First-principles data

trigonal HoAl$_{3}$Cl$_{12}$ (P3$_{1}$12, #151) was studied in r2SCAN+rVV10, where its ΔH$_{f}$ equals -2.03 eV/atom. Within r2SCAN+rVV10, CsLaZnTe3 (Cmcm) is found to have a max. principal κ$_{L}$ (300 K, BTE, r2SCAN) of 1.45 W/m-K. Within the Wannier-Mott model (on r2SCAN's masses and permittivity), tetragonal AgHg$_{2}$GaS$_{4}$ (I-42m, #121) is found to have a Wannier-Mott exciton binding energy of 0.013 eV and an exciton radius in the hydrogenic Wannier-Mott model of 68.2 Å. Within DFT-r2SCAN, Dy3SnC (Pm-3m) is found to have an intrinsic resistivity at 300 K of 34.0 micro-ohm cm. HfPdCuIn (F-43m) was studied in r2SCAN+rVV10, where its computed band gap equals 0.00 eV. trigonal Pb$_{3}$SiO$_{8}$ (P3$_{2}$21, #154) was studied in DFT-r2SCAN, where its magnetic moment equals 0.00 μB per atom. Within r2SCAN+rVV10, trigonal TbAl$_{2}$Ge$_{2}$ (P-3m1, #164) is found to have a lowest plasma frequency ω$_{p}$ along any direction of 1.86 eV, a free-carrier plasma frequency along the direction where it is highest of 5.83 eV, a plasma frequency along the a axis of 5.83 eV, a b-axis plasma frequency of 5.83 eV, a plasma frequency along the c axis of 1.86 eV and a root-mean-square Fermi speed ⟨v_F²⟩^(1/2) of 8.18 10⁵ m/s. Cu3Co3Te2O12 (I213) was studied in r2SCAN+U, where its computed minimum direct energy gap equals 1.68 eV and its computed band gap with SOC equals 1.66 eV. Within DFT-r2SCAN, tetragonal LiNdSb$_{2}$ (1 1 1) (P4/nmm, #129) is found to have a surface formation energy of 0.81 J/m^2. monoclinic TiTa$_{5}$C$_{6}$ (C2/m, #12) was studied in DFT-r2SCAN, where its photon-energy span of the hyperbolic band equals 0.00 eV, its C*$_{ab}$ equals 19, its CIELAB L* equals 72, its redness (a*) equals 9, its b* value equals 17 and its minimum plasma energy over polarizations equals 6.99 eV. Ta$_{4}$AlC$_{3}$ MAX phase was studied in r2SCAN, for the best-conducting or the mean polarisation (remark: above a zero of ε1 at 1.07 eV that is too damped to count), where its lowest plasmon energy for the most conductive or the average polarisation equals 22.97 eV. Sc2Rh5ZnB2 (P4/mbm) was studied in r2SCAN+rVV10, where its average volume per atom equals 13.0 Å³/atom. CaMo6Se8 (R-3) was studied in r2SCAN+rVV10, where its computed band gap equals 0.00 eV. wurtsalt ZnZrN$_{2}$ (P3m1, #156) was studied in DFT-r2SCAN, where its computed minimum direct energy gap equals 3.11 eV. Within HSE06, on the structure from r2SCAN+U, of the electrons alone, at long wavelengths, orthorhombic TiVO$_{4}$ (Cmmm, #65) is found to have an index of refraction (n) of 2.606 and a refractive index anisotropy (Δn) of 0.128. Within DFT-HSE06, BaCuSeF (P4/nmm) is found to have a computed band gap of 2.61 eV. When it is measured, the band gap is 3.0 eV (P4/nmm, 298 K, bulk, undoped). Within r2SCAN+rVV10, tetragonal La$_{4}$Nb$_{3}$VO$_{16}$ (P-4, #81) is found to have a maximum acousto-optic figure of merit M$_{2}$ for longitudinal waves of 2.31 10⁻¹⁵ s³/kg, a largest Brillouin scattering figure of merit n⁷p²/ρv of 138.5 10⁻⁹ m² s/kg and a pressure derivative of the average refractive index (dn/dP) of 4.58 10⁻³ per GPa. rhombohedral Ti$_{5}$CN$_{4}$ (R-3m, #166) was studied in DFT-r2SCAN, where its principal plasma energy ratio ħω_p,mid/ħω_p,max equals 1, its flat-surface solar absorptance equals 34 %, its visible light transmittance of a film 10 nm thick equals 66 %, its negative of the ratio of the real to the imaginary part of the permittivity at 633 nm equals 1.17, its spectral reflectance at 633 nm equals 59 % and its polarization contrast in reflectance at 633 nm equals 9 points. Within r2SCAN with independent particles and HSE06's gap, at long wavelengths, trigonal Ga$_{2}$SeS (P3m1, #156) is found to have an IPA birefringence Δn(0) in the static limit of 0.060 and a long-wavelength refractive index (IPA) of 2.62. spinel MnCr$_{2}$O$_{4}$ was studied in Boltzmann equation in r2SCAN+U, where its relative contribution of phonon coherences to the lattice thermal conductivity at room temperature (BTE, r2SCAN+U) equals 1.00 % and its mean relative phonon linewidth at room temperature (BTE, r2SCAN+U) equals 0.50 %. Ca6TiO8 (Fm-3m) was studied in r2SCAN+rVV10, where its average volume per atom equals 13.8 Å³/atom. The (100) surface of Hg3BeSe4 (P-43m) was studied in r2SCAN+rVV10, where its ionization potential equals 5.50 eV. Within DFT-r2SCAN, cubic antiperovskite Mn$_{3}$CuN (remark: the magnetic order is undecided) is found to have a maximum local magnetic moment of 3.18 Bohr magnetons, a volume magnetization μ$_{0M}$ of 2.04 T, a magnitude of the spin polarisation P at the Fermi energy of 6 % and a magnetic energy difference ΔE = E$_{other}$ − E$_{FM}$ (lowest-energy other order) of 2 meV per magnetic atom. Measurements on Mn3CuN (tetragonal, P4/mmm) find an ordered moment of 2.85 μB (for Mn, Mn I and II sites, approximate). Within r2SCAN+rVV10, orthorhombic Sb$_{2}$Se$_{3}$ is found to have a density of 5.74 g/cc, an E$_{hull}$ (compound itself excluded from the hull) of -51 meV per atom and an E$_{coh}$ of 3.03 eV/atom. When it is measured, the density is 5.81 g/cm³ (orthorhombic) and the cohesive energy is 2.82 eV per atom (heats of formation). rhombohedral Pd$_{3}$Te$_{4}$ (R-3m, #166) was studied in the bands' velocities (r2SCAN, with PBEsol's spin-orbit correction), where its ħω_p (r²SCAN) equals 4.67 eV. Within DFT-r2SCAN, Zr3NbC4 (Cmmm) is found to have a G of 191 GPa and a modulus of elasticity in tension of 456 GPa. Y3PtAl3Ge2 (P-62m) was studied in DFT-r2SCAN, where its lowest principal value of ρ$_{e}$-ph at room temperature from the r2SCAN functional equals 70.39 micro-ohm cm, its maximum-to-minimum directional resistivity ratio from the r²SCAN functional equals 1.36, its phonon-limited resistivity at 77 K from the Ziman formula (r2SCAN) equals 12.00 micro-ohm cm, its phonon-limited temperature coefficient of resistivity α (r2SCAN, 300 K) equals 0.364 % per K, its electron transport lifetime τ$_{tr}$ at room temperature (Drude model, r2SCAN) equals 6.4 fs and its ħω_p (r²SCAN) equals 3.15 eV. Within DFT-r2SCAN, cubic Sc$_{3}$MgAg$_{4}$ (Im-3m, #229) is found to have an average volume per atom of 19.5 Å³/atom. rock-salt CdTe (Fm-3m) was studied in G₀W₀@r2SCAN, where its G0W0 electron lifetime at 2 eV equals 11.5 fs, its inelastic mean free path of electrons at 2 eV from one-shot GW equals 13.8 nm, its inelastic mean free path of electrons at 5 eV from one-shot GW equals 4.8 nm, its τ$_{h}$ at 2 eV (G₀W₀) equals 4.1 fs and its hot-hole inelastic mean free path λ$_{h}$ at 2 eV from one-shot GW equals 3.3 nm. Within DFT-HSE06, trigonal ZrTiInN (P-3m1, #164) is found to have a ΔH$_{f}$ of -1.14 eV/atom. chalcopyrite MgSiP$_{2}$ was studied in DFT-HSE06, where its valence band complexity factor N$_{v}$*K* from HSE06 equals 0.9, its m$_{h}$* in the lightest direction (HSE06) equals 0.34 m_0, its HSE06 hole effective mass along the heaviest direction equals 0.61 m_0, its smallest HSE06-calculated vertical energy distance from the hole band to the next band near the VB edge equals 0.25 eV, its assured HSE06 complexity factor for holes equals 0.9 and its assured valence-band density of states effective mass at the HSE06 level equals 0.46 m_0. Within r2SCAN with the gap of HSE06, with independent particles, tetragonal Ba$_{2}$YTaO$_{6}$ (I4/m, #87) is found to have a max. principal optical refractive index extrapolated to zero photon energy of 2.01 and a single-oscillator energy E$_{0}$ of 9.6 eV.